Computed values

DFT (PBEsol) predicts that SnHf3O8 (P3m1) (-3% biaxial strain in the (10-10) plane) has an average in-plane stress (tensile positive) of -1.959 GPa.
DFT (PBEsol) predicts that strontium hafnium titanium oxide (Sr2HfTiO6) (No. 38) (-2.4% biaxial strain in the (001) plane) has an average in-plane stress (tensile positive) of -8.430 GPa.
DFT (PBEsol) gives 4H-barium ruthenate (No. 194) (+2% biaxial strain in the (0001) plane) an average in-plane stress (tensile positive) of 4.634 GPa.
DFT (PBEsol) predicts that corundum-type indium sesquioxide (No. 167) (+2% biaxial strain in the (11-20) plane, other dimensions held) has an average in-plane stress (tensile positive) of 6.532 GPa.
r2SCAN meta-GGA gives Nb5N6 (P63/mcm) (-2% biaxial strain in the (11-20) plane) an average in-plane stress (tensile positive) of -12.40 GPa.
DFT (PBE) gives CdSiO3 (C2/m) (-1.5% biaxial strain in the (100) plane) an average in-plane stress (tensile positive) of -3.702 GPa.
DFT (PBE) predicts that PdAuSn8 (C222) (-1.5% biaxial strain in the (100) plane) has an average in-plane stress (tensile positive) of -1.317 GPa.
DFT (PBEsol) gives Mg2SiGeN4 (Pc) (+1.5% biaxial strain in the (010) plane, other dimensions held) an average in-plane stress (tensile positive) of 5.572 GPa.
Stillinger-Weber (force field) gives Hg2ZnTe3 (C2) (+1% biaxial strain in the (001) plane) (remark: doubtful: it relaxed to a cell whose proportions differ from the given one's by over 8%) an average in-plane stress (tensile positive) of 0.226 GPa.
revPBE predicts that zinc-blende GaSb (F-43m) (+1.6% biaxial strain in the (110) plane) (remark: doubtful) has an average in-plane stress (tensile positive) of 1.448 GPa.
DFT (PBEsol) gives intermetallic IrAgCuIn (No. 47) (-1.5% biaxial strain in the (001) plane) (remark: doubtful) an average in-plane stress (tensile positive) of -4.144 GPa.
DFT (PBEsol) gives intermetallic Ag3Cu3Al2 (No. 166) (-3.6% biaxial strain in the (0001) plane, other dimensions held) an average in-plane stress (tensile positive) of -14.02 GPa.